Simulation summary

PtBi$_2$Se (R-3m) by r2SCAN+rVV10 => shear modulus 22.6 GPa, Young's modulus 62.3 GPa, Poisson ratio 0.38, density 11.5 g/cm³, hydrostatic bulk modulus 83.1 GPa, universal anisotropy index 3.3
bismuth zinc titanate (Bi$_2$ZnTiO$_6$) (Amm2) by DFT-r2SCAN => distance to the next valence band 0.08 eV
Ba$_6$PtSb$_2$N (P2$_1$/c) by r2SCAN+rVV10 => mean Bader basin volume (Ba) 31.2 Å³, mean Bader basin volume (Pt) 40.3 Å³, mean Bader basin volume (Sb) 59.8 Å³, mean Bader basin volume (N) 20.8 Å³
sulvanite-type Cu$_3$NbTe$_4$ by r2SCAN+rVV10 shifted to the HSE06 gap => direct absorption at 589 nm 1.5 per μm, efficiency of an ideal solar cell 0.5 μm thick by direct absorption 14.3 %